monolayer HfSe2 on a polar monolayer of α-In2Se3-type Al2Se3 (1×1 on 1×1 cells, the polar layer strained to fit, the polar layer's dipole towards HfSe2, which lies on its fourfold side) was studied in HSE06-D3(BJ) on r2SCAN+rVV10 geometries (remark: not checked against measurements), where its V(top vacuum) − V(bottom vacuum) equals 1.912 V.